Q: What does r2SCAN give for CuLuO$_2$ [P6$_3$/mmc] (-1.5% equibiaxial strain in (10-10))?
A: The volume is 14 Å³ per atom.

Task: estimate the r2SCAN result for HgPb$_2$S$_3$ [C2/m].
Answer: volume 26 Å³ per atom

Q: What does HSE06 give for inverse perovskite AlCSc$_3$?
A: The volume is 18 Å³ per atom.

Q: What does PBEsol give for CrFe$_2$NSc [P4/mmm] (remark: doubtful: the cell isn't fully relaxed)?
A: The volume is 11 Å³ per atom.

Task: estimate the PBEsol result for potassium hexafluorobromate [R-3m].
Answer: volume 15 Å³ per atom

Q: What does rVV10 give for HfSe$_{10}$Zr$_4$ [P-3m1]?
A: The volume is 26 Å³ per atom.

Q: What does PBEsol give for ZrNi2As2 [P-3m1]?
A: The volume is 16 Å³ per atom.

Q: What does rVV10 give for S$_6$Te$_2$TiW$_3$ [P3m1]?
A: The volume is 21 Å³ per atom.